DFT results

## Na₂SbO₃F (space group I4mm)
r²SCAN results
remark: without LO-TO splitting
ω_max(Γ): 775 cm⁻¹

## TiCoGe (titanium cobalt germanide) (space group P-62m)
optB88-vdW results
net magnetization: 0.11 μB per atom